crystal	case	functional	remark	result
H₃O⁺-mediated hydrolysis of the Si–C bond of the SiC or SiCO model cluster Si(OH)₃-CH₂SiH₃ in water	1 further explicit water, etchant at 1 mol/L, dissociative path	ωB97M-V/SMD//B3LYP-D4	this method missed its lab check; no saddle was found, so a constrained structure stands in for it; with so few waters the separated reactants lie too high, so the etchant seems too reactive	Gibbs energy of the second transition state relative to the separated reactants (Si-C breaks, 25 °C) 141.6 kJ/mol; Gibbs energy of the third activated complex (Si-O bond forming) minus the summed Gibbs energies of the individual reactants at 25 °C 117.8 kJ/mol
reaction of HF₂⁻(aq) with the low-k SiOCH model cluster SiF₃-CH₃ that cleaves the Si–C bond	associative pathway, 2 additional explicit waters, etchant concentration 1 mol/L	ωB97M-V/C-PCM//B3LYP-D4	this method missed its lab check; in ωB97M-V/SMD it lies below a neighboring minimum, so is no barrier from that side	free energy of the Si–F bond-forming/H-transfer transition state TS2 at 25 °C relative to the reactants at infinite separation 43.4 kJ/mol
acid-assisted (H₃O⁺) Si–N bond breaking by H2O at Si(NH₂)₂-NH in the Si3N4 model ring Si(NH₂)₂NH(SiH₂NH) in aqueous medium	associative pathway, 3 additional explicit waters, etchant concentration 1 mol/L	LC-ωPBE-D3(BJ)/SMD//B3LYP-D4	this method missed its lab check; in ωB97M-V/SMD it lies below a neighboring minimum, so is no barrier from that side	ΔG‡(TS2, H transfer) measured from the separated reactants at 25 °C -14.0 kJ/mol; G(TS3, 2 H transfers) − ΣG(isolated reactants) at 25 °C -16.4 kJ/mol
HF-assisted hydrolysis of the Si–N bond in the silicon nitride cluster model Si(OH)₃-N(SiH₃)₂ in aqueous solution	associative pathway, 3 additional explicit waters, etchant concentration 1 mol/L	PBE0-D3(BJ)/SMD//B3LYP-D4	this method missed its lab check; in ωB97M-V/SMD it lies below a neighboring minimum, so is no barrier from that side	ΔG(separated reactants → TS2) for Si–N bond cleavage with transfer of hydrogen at 25 °C 57.4 kJ/mol